Simulation summary

Within r2SCAN+rVV10, KSb2 in C2/m is found to have a highest phonon frequency of 174 cm-1, a highest longitudinal phonon frequency at gamma of 172 cm-1, a mean phonon frequency of 98 cm-1, a Debye temperature of the mean phonon frequency of 188 K, a widest phonon gap of 0 cm-1 and a zero point energy of 18.2 meV/atom.
K2Pb2Ge2O7 in P-3 was studied in DFT (r2SCAN), where its highest phonon frequency equals 902 cm-1, its highest longitudinal phonon frequency at gamma equals 902 cm-1, its mean phonon frequency equals 300 cm-1, its Debye temperature of the mean phonon frequency equals 576 K, its widest phonon gap equals 205 cm-1 and its zero point energy equals 55.9 meV/atom.
Within DFT (r2SCAN), La2GaSbO7 in Imma is found to have a highest phonon frequency of 717 cm-1, a mean phonon frequency of 328 cm-1, a Debye temperature of the mean phonon frequency of 630 K, a widest phonon gap of 0 cm-1, a zero point energy of 61.1 meV/atom and an isochoric specific heat at 298 K of 0.374 J/(g K).
Within DFT (r2SCAN), Ba<sub>3</sub>HfIr<sub>2</sub>O<sub>9</sub> in P6<sub>3</sub>/mmc, No. 194 (remark: may be too low, without LO-TO splitting) is found to have a highest phonon frequency of 800 cm-1.
Within DFT (r2SCAN), wurtzite-kesterite Cu<sub>2</sub>ZnSiS<sub>4</sub> is found to have a highest phonon frequency of 531 cm-1, a highest longitudinal phonon frequency at gamma of 530 cm-1, a mean phonon frequency of 239 cm-1, a Debye temperature of the mean phonon frequency of 458 K, a widest phonon gap of 96 cm-1 and a zero point energy of 44.4 meV/atom.
Within r2SCAN+rVV10, Pr4Bi3 in I-43d is found to have a highest phonon frequency of 127 cm-1, a mean phonon frequency of 86 cm-1, a Debye temperature of the mean phonon frequency of 164 K, a widest phonon gap of 7 cm-1, a zero point energy of 15.9 meV/atom and an isochoric specific heat at 298 K of 0.144 J/(g K).
Within DFT (r2SCAN), TaIr7 in Fm-3m is found to have a highest phonon frequency of 205 cm-1, a mean phonon frequency of 142 cm-1, a Debye temperature of the mean phonon frequency of 272 K, a widest phonon gap of 0 cm-1, a zero point energy of 26.3 meV/atom and an isochoric specific heat at 298 K of 0.126 J/(g K).
KPb<sub>2</sub>Br<sub>5</sub> in I4/mcm, No. 140 was studied in r2SCAN+rVV10, where its highest phonon frequency equals 157 cm-1, its highest longitudinal phonon frequency at gamma equals 155 cm-1, its mean phonon frequency equals 81 cm-1, its Debye temperature of the mean phonon frequency equals 156 K, its widest phonon gap equals 0 cm-1 and its zero point energy equals 15.1 meV/atom.
VP2Se6 in R3 was studied in r2SCAN+rVV10 (remark: has imaginary modes; may be too low, without LO-TO splitting), where its highest phonon frequency equals 513 cm-1.
Within r2SCAN+rVV10, NaInBr<sub>4</sub> in P2<sub>1</sub>2<sub>1</sub>2<sub>1</sub>, No. 19 is found to have a highest phonon frequency of 249 cm-1, a highest longitudinal phonon frequency at gamma of 249 cm-1, a mean phonon frequency of 106 cm-1, a Debye temperature of the mean phonon frequency of 203 K, a widest phonon gap of 23 cm-1 and a zero point energy of 19.7 meV/atom.
WMoTeSe<sub>3</sub> in P-6m2, No. 187 was studied in r2SCAN+rVV10, where its highest phonon frequency equals 350 cm-1, its highest longitudinal phonon frequency at gamma equals 350 cm-1, its mean phonon frequency equals 185 cm-1, its Debye temperature of the mean phonon frequency equals 354 K, its widest phonon gap equals 0 cm-1 and its zero point energy equals 34.3 meV/atom.
Within r2SCAN+rVV10, InS in P6<sub>3</sub>/mmc, No. 194 is found to have a highest phonon frequency of 324 cm-1, a highest longitudinal phonon frequency at gamma of 316 cm-1, a mean phonon frequency of 183 cm-1, a Debye temperature of the mean phonon frequency of 351 K, a widest phonon gap of 90 cm-1 and a zero point energy of 34.0 meV/atom.
Ba<sub>4</sub>AgF<sub>10</sub> in R-3m, No. 166 was studied in DFT (r2SCAN) (remark: has imaginary modes; may be too low, without LO-TO splitting), where its highest phonon frequency equals 458 cm-1.
Within r2SCAN+U, BaMn3(P2O7)2 in P21/c is found to have a highest phonon frequency of 1221 cm-1, a highest longitudinal phonon frequency at gamma of 1221 cm-1, a mean phonon frequency of 470 cm-1, a Debye temperature of the mean phonon frequency of 901 K, a widest phonon gap of 173 cm-1 and a zero point energy of 87.3 meV/atom.
Al3CrO6 in Pc was studied in r2SCAN+U, where its highest phonon frequency equals 837 cm-1, its highest longitudinal phonon frequency at gamma equals 837 cm-1, its mean phonon frequency equals 480 cm-1, its Debye temperature of the mean phonon frequency equals 921 K, its widest phonon gap equals 0 cm-1 and its zero point energy equals 89.3 meV/atom.
Within DFT (r2SCAN), phosgenite-type Pb<sub>2</sub>(CO<sub>3</sub>)Br<sub>2</sub> is found to have a highest phonon frequency of 1565 cm-1, a highest longitudinal phonon frequency at gamma of 1565 cm-1, a mean phonon frequency of 336 cm-1, a Debye temperature of the mean phonon frequency of 645 K, a widest phonon gap of 312 cm-1 and a zero point energy of 62.5 meV/atom.
Within DFT (r2SCAN), CaZrN<sub>2</sub> in R-3m, No. 166 is found to have a highest phonon frequency of 631 cm-1, a mean phonon frequency of 335 cm-1, a Debye temperature of the mean phonon frequency of 643 K, a widest phonon gap of 0 cm-1, a zero point energy of 62.3 meV/atom and an isochoric specific heat at 298 K of 0.496 J/(g K).
MnGaNbO6 in P42nm was studied in r2SCAN+U, where its highest phonon frequency equals 827 cm-1, its mean phonon frequency equals 395 cm-1, its Debye temperature of the mean phonon frequency equals 758 K, its widest phonon gap equals 26 cm-1, its zero point energy equals 73.5 meV/atom and its isochoric specific heat at 298 K equals 0.524 J/(g K).
Within r2SCAN+rVV10, K<sub>3</sub>Y<sub>2</sub>ScS<sub>6</sub> in C2/m, No. 12 is found to have a highest phonon frequency of 342 cm-1, a highest longitudinal phonon frequency at gamma of 342 cm-1, a mean phonon frequency of 187 cm-1, a Debye temperature of the mean phonon frequency of 359 K, a widest phonon gap of 0 cm-1 and a zero point energy of 34.8 meV/atom.
Within DFT (r2SCAN), Zr5Ge4 in P41212 is found to have a highest phonon frequency of 280 cm-1, a mean phonon frequency of 173 cm-1, a Debye temperature of the mean phonon frequency of 333 K, a widest phonon gap of 0 cm-1, a zero point energy of 32.2 meV/atom and an isochoric specific heat at 298 K of 0.282 J/(g K).
Within r2SCAN+rVV10, CsAg<sub>4</sub>Cl<sub>7</sub> in Immm, No. 71 (remark: may be too low, without LO-TO splitting) is found to have a highest phonon frequency of 295 cm-1.
Sr2OsH6 in Fm-3m was studied in DFT (r2SCAN), where its highest phonon frequency equals 1909 cm-1, its mean phonon frequency equals 760 cm-1, its Debye temperature of the mean phonon frequency equals 1459 K, its widest phonon gap equals 720 cm-1, its zero point energy equals 141.4 meV/atom and its isochoric specific heat at 298 K equals 0.301 J/(g K).
Within r2SCAN+U, Ni2Si(P2O7)2 in C2/c is found to have a highest phonon frequency of 1313 cm-1, a highest longitudinal phonon frequency at gamma of 1313 cm-1, a mean phonon frequency of 534 cm-1, a Debye temperature of the mean phonon frequency of 1024 K, a widest phonon gap of 164 cm-1 and a zero point energy of 99.3 meV/atom.
Within DFT (r2SCAN), Sr<sub>2</sub>Cu<sub>2</sub>HfS<sub>5</sub> in C2/m, No. 12 is found to have a highest phonon frequency of 343 cm-1, a highest longitudinal phonon frequency at gamma of 341 cm-1, a mean phonon frequency of 177 cm-1, a Debye temperature of the mean phonon frequency of 340 K, a widest phonon gap of 0 cm-1 and a zero point energy of 33.0 meV/atom.